Simulation summary

Li2SiSSe2 (space group Cmc21), on the lattice of Li2GeSSe2 by GGA-PBEsol -> lowest optical phonon frequency at Γ (imaginary shown as negative) 54.26 cm-1
InGa3Al2P6 (space group Cm) by PET-OMAD-S (machine-learned potential) -> lowest optical phonon frequency at Γ (imaginary shown as negative) 52.06 cm-1
In<sub>2</sub>RuFeSc<sub>2</sub> (space group Amm2, No. 38), +3.6% uniaxial deformation along [100], cell otherwise fixed by HSE -> lowest optical phonon frequency at Γ (imaginary shown as negative) 100.7 cm-1
ZnSe (space group R3m, No. 160) by r²SCAN -> lowest optical phonon frequency at Γ (imaginary shown as negative) 33.35 cm-1, mean electronic dielectric constant ε<sub>∞</sub> 6.369, n<sub>∞</sub> (orientational average) 2.524 [observed: ZnSe (F-43m): electronic permittivity = 6.1 (300 K), refractive index = 2.43 (IR window material)]
MgHgBeTe<sub>3</sub> (space group Imm2, No. 44) by r²SCAN -> lowest optical phonon frequency at Γ (imaginary shown as negative) 26.72 cm-1
HgSrO<sub>2</sub> (space group P6<sub>3</sub>/mmc, No. 194), fixed CaHgO<sub>2</sub> cell by r2SCAN+D3(BJ)-ATM -> lowest optical phonon frequency at Γ (imaginary shown as negative) -52.87 cm-1, mean electronic dielectric constant ε<sub>∞</sub> 3.946, n<sub>∞</sub> (orientational average) 1.986, birefringence Δn (n<sub>e</sub> − n<sub>o</sub>) 0.235
RhRuBaP<sub>2</sub> (space group I-4m2, No. 119) by SevenNet-l3i5 (machine-learned potential) -> lowest optical phonon frequency at Γ (imaginary shown as negative) 60.35 cm-1
orthorhombic ZnGeN<sub>2</sub> by GGA-PBEsol -> lowest optical phonon frequency at Γ (imaginary shown as negative) 126.4 cm-1, mean electronic dielectric constant ε<sub>∞</sub> 6.057, n<sub>∞</sub> (orientational average) 2.461 [observed: ZnGeN2 (Pna21): refractive index = 2.34 (film, at 632.8 nm, in the basal plane, TM guided mode, assumed to be n_y)]